DFT results

crystal, symmetry, case, method, result
NiSi2, Fm-3m, -1% biaxial strain in the (001) plane, GGA-PBEsol, "density of states within about 0.2 eV of the Fermi level 0.296 states/eV per atom; mean Fermi velocity 6.495 10⁵ m/s; energy relative to the unstrained cell 0.930 meV/atom; mean in-plane stress, positive in tension -1.473 GPa"
IrPt3Rh4, R-3m, at 1.5 GPa, optB88-vdW, density of states within about 0.2 eV of the Fermi level 1.623 states/eV per atom
Ti2PdN, "R3m, rhombohedral", -, OFR2, density of states within about 0.2 eV of the Fermi level 0.797 states/eV per atom; mean Fermi velocity 2.338 10⁵ m/s
SrAgZn, "P4/nmm, tetragonal", -, r2SCAN+rVV10, density of states within about 0.2 eV of the Fermi level 0.556 states/eV per atom